Rh2O3(III)-type In2O3, temperature: 300 K; r2SCAN; cubic forces at classical thermal displacements percent of harmonic 16; four phonon percent of heat carrying phonons scattering 3; tunnelling percent of conductivity 7
WO2F (C2/c), temperature: 300 K; r2SCAN+U; cubic forces at classical thermal displacements percent of harmonic 16; four phonon percent of heat carrying phonons scattering 13; tunnelling percent of conductivity 4
LiFe5O8 (P4332), temperature: 300 K; r2SCAN+U; cubic forces at classical thermal displacements percent of harmonic 17; four phonon percent of heat carrying phonons scattering 3; tunnelling percent of conductivity 5
BiMnWO6 (Cc), at 300 K; r2SCAN+U; cubic forces at classical thermal displacements percent of harmonic 15; four phonon percent of heat carrying phonons scattering 11; tunnelling percent of conductivity 26
Al3AsTe3 (Cm), temperature: 600 K; r2SCAN+rVV10; cubic forces at classical thermal displacements percent of harmonic 24; four phonon percent of heat carrying phonons scattering 21; tunnelling percent of conductivity 2
Sr6FeIr2O12 (C2/m), at 300 K; r2SCAN+U; cubic forces at classical thermal displacements percent of harmonic 16; four phonon percent of heat carrying phonons scattering 15
double perovskite NaCa2IO6, temperature: 600 K; r2SCAN; cubic forces at classical thermal displacements percent of harmonic 20; four phonon percent of heat carrying phonons scattering 19; tunnelling percent of conductivity 38
InGeTe3 (P-31m), temperature: 300 K; r2SCAN+rVV10; cubic forces at classical thermal displacements percent of harmonic 19; four phonon percent of heat carrying phonons scattering 7; tunnelling percent of conductivity 6
CsVI3 (P63/mmc), at 300 K; r2SCAN+U+rVV10; cubic forces at classical thermal displacements percent of harmonic 27; four phonon percent of heat carrying phonons scattering 26; tunnelling percent of conductivity 12
Cs2Li2TiO4 (P-1), temperature: 300 K; r2SCAN; cubic forces at classical thermal displacements percent of harmonic 19; four phonon percent of heat carrying phonons scattering 16; tunnelling percent of conductivity 28
BaMnO2Se (Cmcm), at 300 K; r2SCAN; cubic forces at classical thermal displacements percent of harmonic 17; four phonon percent of heat carrying phonons scattering 9; tunnelling percent of conductivity 3
CaMg2SbAs (P3m1), temperature: 300 K; r2SCAN+rVV10; cubic forces at classical thermal displacements percent of harmonic 19; four phonon percent of heat carrying phonons scattering 5; tunnelling percent of conductivity 2
Yb2Ge2O7 (Fd-3m), temperature: 300 K; r2SCAN; cubic forces at classical thermal displacements percent of harmonic 12; four phonon percent of heat carrying phonons scattering 6; tunnelling percent of conductivity 8
BaCa2Sb2 (P-3m1), temperature: 300 K; r2SCAN+rVV10; cubic forces at classical thermal displacements percent of harmonic 20; four phonon percent of heat carrying phonons scattering 10; tunnelling percent of conductivity 1
PdTiTeO6 (P-31c), temperature: 300 K; r2SCAN; cubic forces at classical thermal displacements percent of harmonic 14; four phonon percent of heat carrying phonons scattering 4; tunnelling percent of conductivity 4
Ag2CdSiTe4 (I-42m), at 300 K; r2SCAN+rVV10; cubic forces at classical thermal displacements percent of harmonic 23; four phonon percent of heat carrying phonons scattering 31; tunnelling percent of conductivity 13
MgGa2Te4 (P-42m), at 300 K; r2SCAN+rVV10; cubic forces at classical thermal displacements percent of harmonic 20; four phonon percent of heat carrying phonons scattering 10; tunnelling percent of conductivity 1
Sr3Ga3TaSi2O14 (P321), temperature: 600 K; r2SCAN; cubic forces at classical thermal displacements percent of harmonic 21; four phonon percent of heat carrying phonons scattering 23; tunnelling percent of conductivity 52
LuSBr (Pmmn), at 600 K; r2SCAN+rVV10; cubic forces at classical thermal displacements percent of harmonic 26; four phonon percent of heat carrying phonons scattering 28; tunnelling percent of conductivity 5
NdSe2 (P21/c), temperature: 300 K; r2SCAN+rVV10; cubic forces at classical thermal displacements percent of harmonic 16; four phonon percent of heat carrying phonons scattering 6; tunnelling percent of conductivity 7
Cu2MnSiS4 (I-42m), temperature: 600 K; r2SCAN; cubic forces at classical thermal displacements percent of harmonic 28; four phonon percent of heat carrying phonons scattering 25; tunnelling percent of conductivity 9
Hg2Mn3O8 (C2/m), temperature: 300 K; r2SCAN+U; cubic forces at classical thermal displacements percent of harmonic 14; four phonon percent of heat carrying phonons scattering 7; tunnelling percent of conductivity 6
suolunite (Ca2Si2O5(OH)2·H2O), temperature: 300 K; r2SCAN; cubic forces at classical thermal displacements percent of harmonic 16; four phonon percent of heat carrying phonons scattering 18; tunnelling percent of conductivity 38
Ca2HfSnO6 (P21/c), temperature: 300 K; r2SCAN; cubic forces at classical thermal displacements percent of harmonic 15; four phonon percent of heat carrying phonons scattering 9; tunnelling percent of conductivity 9